First-principles data

cesium chromium tribromide in C2/m was studied in MACE-MPA-0 (machine-learned potential), where its ΔEf equals -1.30 eV/atom.

AgAu2Co in C2/m was studied in PET-OMat-S (machine-learned potential), where its Voigt–Reuss–Hill shear modulus equals 25.30 GPa, its Hill Young's modulus EH equals 70.91 GPa, its isotropic Poisson ratio (VRH) equals 0.401, its longitudinal sound velocity vl (polycrystalline) equals 3.288 km s⁻¹, its vt (polycrystal) equals 1.337 km s⁻¹ and its elastic-constant Debye temperature TD equals 177.2 K.

Within DFT (PBEsol), GeO4Ti in Cmmm (remark: without LO-TO splitting) is found to have a highest Γ-point phonon frequency of 799 cm-1.

BiKO6Zr2 in Pmm2 was studied in SevenNet-0 (machine-learned potential), where its V/N equals 15.1 Å^3/atom.

β′-AuZn was studied in rVV10, where its electronic density of states near the Fermi level (within about 0.2 eV) equals 0.250 states/eV per atom and its mean Fermi velocity ⟨vF⟩ equals 14.47 10⁵ m/s.

Li8O6Ti in P63cm was studied in DFT-LDA, where its V/N equals 9.0 Å^3/atom.

Within EAM (force field), L10 PtFe in P4/mmm is found to have a lowest ω_opt(Γ) (< 0 if imaginary) of 161.0 cm-1.

O8Si3Sn in C2 (-2% (001) biaxial strain) was studied in rigid-ion Morse (force field), where its strain energy equals 1.339 meV atom⁻¹ and its mean in-plane stress σ∥ (positive = tensile) equals -0.783 GPa.